compound	symmetry	functional	theoretical minimum direct band gap [eV]
MnMg2LiH6	Fm-3m, No. 225	HSE06	3.90